First-principles data

double perovskite Ba2NiMoO6; AM05; magnetic moment per atom 0.20 Bohr magnetons per atom
TaCuAl6 (P4/mmm), V_Al⁰ (next to 8 Al and 4 Ta), 32-atom cell, from the pure elements; r2SCAN; formation energy 1.08 eV
K2MnCl4Br2 (101) surface (I4/mmm), 5.7 Å film; r2SCAN; γ_surf 0.09 J/m^2
TiSi3C4 (Amm2), V_Si⁰ (site 1 of 2), 64-atom cell; MGGAC (remark: doubtful); M_tot per cell 0.202 μB; maximum local spin moment 0.031 μB
Hg2SeS (Cm); r2SCAN; formation energy per atom -0.23 eV per atom
Pt3PdCo2Si6 (Pmm2); HISS; atomic volume 12.9 A^3/atom
HfRhP (P31m), V_P⁰ (next to 3 Hf and 6 Rh), 27-atom cell; WC; N(E) within ~0.4 eV of E_F 0.468 states/eV per atom
AlAsO4 (P2_1); r2SCAN+D4; calculated smallest direct gap 5.075 eV